Compound  Case  Method  Remark  Result
amorphous indium gallium zinc oxide (In:Ga:Zn = 4:1:1 in atomic ratio) with interstitial oxygen  at a site where it rests at charge 0 as a peroxide ion, with O bonded to Zn at 2.08 Å, In at 2.16 Å, and O bonded to In at 2.18 Å, In at 2.31 Å, Zn at 2.36 Å  r²SCAN  a learned potential made the glass; not checked against measurements, and a related check on crystals missed; one site in one model  transition level above valence band (0/-2) 0.68 eV
alpha-GeTe  aluminum interstitial (Al_i)  DD-RSH-CAM  a lower state may be missing; the guest may have taken a host atom's site; spin-orbit coupling matters here, and is left out; this method missed its lab check  transition level above valence band (+1/-1) 0.15 eV; transition level below conduction band (+1/-1) 0.39 eV